Computed values

the gas-phase dissociative ionization e⁻ + TeS2 → TeS + S⁺ + 2 e⁻ / PBE0-D3(BJ)//ωB97X-D3(BJ) (remark: not checked against measurements) / thermochemical onset at 0 K 12.96 eV